Hf₂S₃Se [P2₁/m] by rVV10 -> bulk modulus B_0 38 GPa
Ni7Al [I4/mmm] by EAM (force field) -> bulk modulus B_0 177 GPa
PbSbO₂I [Cmcm] by HSE06 -> bulk modulus B_0 44 GPa
YbPd₄Pt [Cmmm] by SevenNet-0 (machine-learned potential) -> bulk modulus B_0 131 GPa
MgCd₂HgTe₄ [R3m] by PBEsol -> bulk modulus B_0 40 GPa
AgCu₄Al₂ [I4/mmm] by PET-OMat-S (machine-learned potential) -> bulk modulus B_0 118 GPa
BaIrSnGe [P4/nmm] by PBEsol -> bulk modulus B_0 59 GPa
LiAgHgSnS3Te [P1] by PET-OMAD-S+D3(BJ) (machine-learned potential) -> bulk modulus B_0 44 GPa